r²SCAN with HSE06 band edges gives a substitutional carbon impurity at the titanium site in cubic SrTiO3 (remark: the carriers may be the host's own; a charge may not be stable; the host's gap is unsure; the carriers probably lie mostly on the host's atoms) a (4+/0) charge transition level above the VBM of 0.95 eV and a (4+/0) charge transition level below the CBM of 2.38 eV.
DD-RSH-CAM gives interstitial Mn in h-BN (space group P63/mmc) (remark: a lower state may be missing; less sure for a partly filled d or f shell; this method missed its lab check) a (2+/+) charge transition level above the VBM of 3.44 eV, a (2+/+) charge transition level below the CBM of 3.29 eV, a (+/0) charge transition level above the VBM of 4.91 eV, a (+/0) charge transition level below the CBM of 1.82 eV, a (0/-) charge transition level above the VBM of 6.35 eV and a (0/-) charge transition level below the CBM of 0.38 eV.
rev-vdW-DF2 predicts that Pd adatom on freestanding monolayer 1T-SnS2 (remark: such values missed their lab check) has a (2+/+) charge transition level above the VBM of -0.15 eV, a (2+/+) charge transition level below the CBM of 1.63 eV, a (+2/+1) transition level referenced to vacuum of -7.09 eV, a (+/0) charge transition level above the VBM of 0.37 eV, a (+/0) charge transition level below the CBM of 1.11 eV and a (+1/0) transition level referenced to vacuum of -6.57 eV.
r²SCAN+rVV10 on r²SCAN geometries gives an added Mo atom in a-SiCN:H (H content 39 at.%) (averaged over cells with only the lowest-energy site of each counted) (remark: not checked against measurements; the glass is a bond-switching model; inside a band) a (3+/2+) charge transition level above the VBM of -0.48 eV.
DFT-r2SCAN gives a substitutional arsenic impurity at the silicon site in α-quartz SiO2 (M_tot = 0 μ_B at q = +1, M_tot = 1 μ_B at q = 0) (remark: one charge is never the lowest (negative U); this method missed its lab check) a (+/0) charge transition level above the VBM of 3.41 eV and a (+/0) charge transition level below the CBM of 3.19 eV.
DFT-HSE06 gives a substitutional silver impurity at the silicon site in alpha-Si3N4 (6c site, 4-fold coordinated by nitrogen, average site–N distance 1.74 Å) (remark: less sure for a partly filled d or f shell; the host's gap may be too narrow) a (2-/3-) charge transition level above the VBM of 3.42 eV and a (2-/3-) charge transition level below the CBM of 2.71 eV.
DFT-r2SCAN gives a substitutional nickel impurity at the zirconium site in monoclinic ZrO2 (space group #14) (ground-state configuration in each charge state) (remark: not checked against measurements) a (-/2-) charge transition level above the VBM of 1.18 eV, a pressure coefficient of the (-1/-2) transition level relative to the valence band maximum of 22 meV/GPa and a pressure coefficient of the depth of the (-1/-2) charge transition level below the conduction band edge of -22 meV/GPa.
DFT-HSE06 gives S on N's site in wurtzite AlN (space group P63mc) (remark: a less sure level; may be too shallow; the host's gap may be too narrow; this method missed its lab check) a (+/0) charge transition level above the VBM of 5.31 eV and a (+/0) charge transition level below the CBM of 0.29 eV.